[PET-OMat-S (machine-learned potential)] Ta6NbC7 (tantalum niobium carbide) [Immm, #71]: compression modulus = 314 GPa
[PBE+U] Li2VMo2O8 (lithium vanadium molybdenum oxide) [P1, #1]: net magnetic moment μ = 0.23 μ_B/atom